hybrid DFT (HSE06) gives the Au$_{\mathrm{Ti}}$ defect in tetragonal strontium titanate [I4/mcm] (charge state 0, total spin 1/2, approximate point group C1) (remark: this charge is never the stable one; some of the distortion may be the host's own) a net spin on all the Au atoms of 0.43 electrons, a net spin on all the O atoms of 0.50 electrons, a net spin on all the Sr atoms of -0.01 electrons and a net spin on all the Ti atoms of 0.08 electrons.
PBEsol on HSE06 geometries gives the Au$_{\mathrm{Si}}$ defect in 4H-silicon carbide [P6$_3$mc] (4H, q = +1, S = 1, Si(h) site, approx. Cs symmetry) (remark: the ground state is unsure) a net spin on all the Au atoms of 0.37 electrons, a net spin on all the C atoms of 1.40 electrons and a net spin on all the Si atoms of 0.23 electrons.
PBEsol on HSE06 geometries gives the Au$_{\mathrm{Zr}}$ defect in monoclinic zirconia (charge state -2, total spin 1/2, approximate point group C1) a net spin on all the Au atoms of 0.47 electrons, a net spin on all the O atoms of 0.47 electrons and a net spin on all the Zr atoms of 0.06 electrons.
hybrid DFT (HSE06) gives Au on Ga's site in wurtzite GaN [P63mc] (charge +1, spin 3/2, about C3v symmetry) a net spin on all the Au atoms of 0.80 electrons, a net spin on all the Ga atoms of 0.02 electrons and a net spin on all the N atoms of 2.18 electrons.